First-principles data

the RPA on formation and cohesion (on r2SCAN's orbitals) gives LaBiSe (P4/nmm) a formation energy by the RPA of -1.56 eV per atom.